A complex of aluminum at the zinc position and silver at the zinc position in zincite (zinc monoxide) (charge +1, spin 1/2, about C1 symmetry, nucleus: O with 3 Zn at 1.94 to 1.99 Å and 1 Ag at 2.13 Å, 2.13 Å from the atom with the most spin) was studied in HSE06, where its principal ¹⁷O hyperfine value (smallest in size) equals 3.17 MHz, its principal ¹⁷O hyperfine value (middle in size) equals 3.59 MHz, its principal ¹⁷O hyperfine value (largest in size) equals -47.2 MHz and its core-polarization part of the isotropic ¹⁷O hyperfine coupling equals 14.1 MHz.
Antimony at the gallium position in β-gallium sesquioxide in No. 12 (charge +1, spin 1/2, on the Ga site with 6 O at a mean 2.00 Å, about Cs symmetry, nucleus: O with 3 Ga at 1.89 to 2.15 Å and 1 Sb at 2.09 Å, 2.09 Å from the atom with the most spin) was studied in HSE06 (remark: this charge is never the stable one), where its principal ¹⁷O hyperfine value (smallest in size) equals -70.2 MHz, its principal ¹⁷O hyperfine value (middle in size) equals -70.2 MHz, its principal ¹⁷O hyperfine value (largest in size) equals -110 MHz and its core-polarization part of the isotropic ¹⁷O hyperfine coupling equals 9.79 MHz.
A complex of yttrium at the titanium position and nitrogen at the oxygen position in anatase titanium(IV) oxide (charge -1, spin 1/2, about C2v symmetry, nucleus: O with 3 Ti at 1.84 to 2.01 Å, 3.91 Å from the atom with the most spin, mean of 2 alike) was studied in HSE06 (remark: this charge is never the stable one), where its principal ¹⁷O hyperfine value (smallest in size) equals 2.03 MHz, its principal ¹⁷O hyperfine value (middle in size) equals 2.12 MHz, its principal ¹⁷O hyperfine value (largest in size) equals 2.57 MHz and its core-polarization part of the isotropic ¹⁷O hyperfine coupling equals -0.07 MHz.
O on N's site next to Ti on Al's site in wurtzite AlN in P63mc (charge +1, spin 1/2, about Cs symmetry, nucleus: O with 3 Al at 1.90 to 1.93 Å and 1 Ti at 2.10 Å, part of the defect, 2.1 Å from the atom with the most spin) was studied in HSE06, where its principal ¹⁷O hyperfine value (smallest in size) equals 2.99 MHz, its principal ¹⁷O hyperfine value (middle in size) equals 3.29 MHz, its principal ¹⁷O hyperfine value (largest in size) equals -6.96 MHz and its core-polarization part of the isotropic ¹⁷O hyperfine coupling equals 1.24 MHz.
Rhodium at the zirconium position in monoclinic zirconium(IV) oxide in No. 14 (charge 0, spin 1/2, about C1 symmetry, nucleus: O with 1 Rh at 2.08 Å and 3 Zr at 2.18 to 2.30 Å, 2.08 Å from the atom with the most spin) was studied in HSE06, where its principal ¹⁷O hyperfine value (smallest in size) equals -0.53 MHz, its principal ¹⁷O hyperfine value (middle in size) equals 1.29 MHz, its principal ¹⁷O hyperfine value (largest in size) equals -20.3 MHz and its core-polarization part of the isotropic ¹⁷O hyperfine coupling equals 4.21 MHz.
A complex of lithium in an interstitial position and nitrogen at the oxygen position in monoclinic hafnium(IV) oxide (charge +1, spin 1/2, on the O site with 3 Hf at a mean 2.08 Å, about C1 symmetry, nucleus: O with 3 Hf at 2.03 to 2.16 Å, 2.86 Å from the atom with the most spin) was studied in HSE06 (remark: this charge is never the stable one), where its principal ¹⁷O hyperfine value (smallest in size) equals -3.98 MHz, its principal ¹⁷O hyperfine value (middle in size) equals -4.23 MHz, its principal ¹⁷O hyperfine value (largest in size) equals -15.8 MHz and its core-polarization part of the isotropic ¹⁷O hyperfine coupling equals 3.05 MHz.
A complex of an aluminum monovacancy and calcium at the aluminum position in α-aluminum(III) oxide (charge -3, spin 1/2, about C1 symmetry, nucleus: O with 4 Al at 1.87 to 2.05 Å, 2.74 Å from the atom with the most spin) was studied in HSE06, where its principal ¹⁷O hyperfine value (smallest in size) equals -0.62 MHz, its principal ¹⁷O hyperfine value (middle in size) equals -0.69 MHz, its principal ¹⁷O hyperfine value (largest in size) equals -17.3 MHz and its core-polarization part of the isotropic ¹⁷O hyperfine coupling equals 4.39 MHz.
A complex of tin at the silicon position and magnesium at the silicon position in α-quartz silicon(IV) oxide (charge -1, spin 1/2, about C1 symmetry, nucleus: O with 1 Si at 1.60 Å and 1 Mg at 1.91 Å, 2.31 Å from the atom with the most spin) was studied in HSE06 (remark: HSE06, which gave the structure, may spread the hole too far), where its principal ¹⁷O hyperfine value (smallest in size) equals -11.6 MHz, its principal ¹⁷O hyperfine value (middle in size) equals -12.6 MHz, its principal ¹⁷O hyperfine value (largest in size) equals -177 MHz and its core-polarization part of the isotropic ¹⁷O hyperfine coupling equals 45.9 MHz.
Within HSE06, lithium at the magnesium position in rock-salt magnesium monoxide (charge +1, spin 1, about Cs symmetry, nucleus: O with 5 Mg at 2.07 to 2.11 Å and 1 Li at 2.09 Å, 2.97 Å from the atom with the most spin) (remark: HSE06, which gave the structure, may spread the hole too far) is found to have a principal ¹⁷O hyperfine value (smallest in size) of 1.00 MHz, a principal ¹⁷O hyperfine value (middle in size) of 3.82 MHz, a principal ¹⁷O hyperfine value (largest in size) of -17.4 MHz and a core-polarization part of the isotropic ¹⁷O hyperfine coupling of 6.66 MHz.
A complex of nitrogen at the oxygen position and aluminum at the germanium position in rutile germanium(IV) oxide (charge +1, spin 1/2, about C1 symmetry, nucleus: O with 3 Ge at 1.88 to 1.92 Å, 2.98 Å from the atom with the most spin) was studied in HSE06 (remark: this charge is never the stable one), where its principal ¹⁷O hyperfine value (smallest in size) equals -0.32 MHz, its principal ¹⁷O hyperfine value (middle in size) equals -0.54 MHz, its principal ¹⁷O hyperfine value (largest in size) equals -5.56 MHz and its core-polarization part of the isotropic ¹⁷O hyperfine coupling equals 1.12 MHz.
Within HSE06, a complex of an yttrium monovacancy and fluorine at the oxygen position in cubic yttrium sesquioxide in No. 206 (charge -1, spin 1/2, on the Y site with 6 O at a mean 2.28 Å, about C1 symmetry, nucleus: O with 3 Y at 2.15 to 2.21 Å, 3.19 Å from the atom with the most spin) (remark: this charge is never the stable one) is found to have a principal ¹⁷O hyperfine value (smallest in size) of 0.62 MHz, a principal ¹⁷O hyperfine value (middle in size) of 0.84 MHz, a principal ¹⁷O hyperfine value (largest in size) of -11.1 MHz and a core-polarization part of the isotropic ¹⁷O hyperfine coupling of 3.30 MHz.
Within HSE06, a complex of magnesium at the hafnium position and carbon at the oxygen position in HfZrO4 (hafnium zirconate) in No. 7 (polar orthorhombic phase, Hf and Zr in alternate (001) planes, charge -1, spin 1/2, on the O site with 2 Hf and 1 Zr at a mean 2.11 Å, about C1 symmetry, nucleus: O with 2 Zr at 2.10 to 2.21 Å, 1 Mg at 2.17 Å and 1 Hf at 2.18 Å, 2.75 Å from the atom with the most spin) is found to have a principal ¹⁷O hyperfine value (smallest in size) of -15.1 MHz, a principal ¹⁷O hyperfine value (middle in size) of -15.2 MHz, a principal ¹⁷O hyperfine value (largest in size) of -32.7 MHz and a core-polarization part of the isotropic ¹⁷O hyperfine coupling of 4.41 MHz.
Cobalt at the indium position in bixbyite diindium trioxide in No. 206 (charge -1, spin 3/2, on the In site with 6 O at a mean 2.19 Å, about C2 symmetry, nucleus: O with 3 In at 2.11 to 2.19 Å and 1 Co at 2.21 Å, 2.21 Å from the atom with the most spin, mean of 2 alike) was studied in HSE06, where its principal ¹⁷O hyperfine value (smallest in size) equals -8.22 MHz, its principal ¹⁷O hyperfine value (middle in size) equals -8.88 MHz, its principal ¹⁷O hyperfine value (largest in size) equals -14.9 MHz and its core-polarization part of the isotropic ¹⁷O hyperfine coupling equals 1.26 MHz.
A complex of a zirconium monovacancy and fluorine at the oxygen position in ZrSiO4 (zirconium(IV) silicate) in No. 141 (charge 0, spin 1/2, about C1 symmetry, nucleus: O with 1 Si at 1.61 Å and 2 Zr at 2.15 to 2.28 Å, 2.72 Å from the atom with the most spin) was studied in HSE06 (remark: this charge is never the stable one), where its principal ¹⁷O hyperfine value (smallest in size) equals 2.95 MHz, its principal ¹⁷O hyperfine value (middle in size) equals 3.13 MHz, its principal ¹⁷O hyperfine value (largest in size) equals -11.4 MHz and its core-polarization part of the isotropic ¹⁷O hyperfine coupling equals 3.76 MHz.
A complex of an oxygen monovacancy and a silicon-on-hafnium antisite defect in zircon-type hafnium(IV) silicate (charge -1, spin 1/2, about C1 symmetry, nucleus: O with 2 Si at 1.66 to 1.74 Å and 1 Hf at 2.30 Å, 1.74 Å from the atom with the most spin) was studied in HSE06, where its principal ¹⁷O hyperfine value (smallest in size) equals -49.6 MHz, its principal ¹⁷O hyperfine value (middle in size) equals -50.1 MHz, its principal ¹⁷O hyperfine value (largest in size) equals -71.1 MHz and its core-polarization part of the isotropic ¹⁷O hyperfine coupling equals 4.63 MHz.
Within HSE06, a complex of an oxygen monovacancy and yttrium at the lanthanum position in hexagonal lanthanum sesquioxide in No. 164 (charge -1, spin 1/2, on the O site with 6 La at a mean 2.73 Å, about C1 symmetry, nucleus: O with 1 Y at 2.29 Å and 3 La at 2.31 to 2.35 Å, 4.56 Å from the atom with the most spin) (remark: this charge is never the stable one; the defect's images may have set the spin's place) is found to have a principal ¹⁷O hyperfine value (smallest in size) of 1.07 MHz, a principal ¹⁷O hyperfine value (middle in size) of 1.14 MHz, a principal ¹⁷O hyperfine value (largest in size) of -9.51 MHz and a core-polarization part of the isotropic ¹⁷O hyperfine coupling of 2.49 MHz.
Chromium at the titanium position in tetragonal strontium titanium trioxide in No. 140 (charge 0, spin 1, about C1 symmetry, nucleus: O with 1 Ti at 1.89 Å, 1 Cr at 2.01 Å and 2 Sr at 2.65 to 2.67 Å, 2.01 Å from the atom with the most spin) was studied in HSE06 (remark: some of the distortion may be the host's own), where its principal ¹⁷O hyperfine value (smallest in size) equals -1.21 MHz, its principal ¹⁷O hyperfine value (middle in size) equals 3.00 MHz, its principal ¹⁷O hyperfine value (largest in size) equals 3.69 MHz and its core-polarization part of the isotropic ¹⁷O hyperfine coupling equals -0.54 MHz.